Within r2SCAN, an Au-for-Hf substitution in monoclinic hafnium(IV) oxide (net spin moment: 0 μB for charge +1, 1 μB for charge 0, metastable defect configuration for charge 0) (remark: one charge is never the lowest (negative U); such barriers missed their lab check, and real ones can be far lower) is found to have a non-radiative electron-capture barrier by Marcus theory, starting from charge state +1 of 1.33 eV.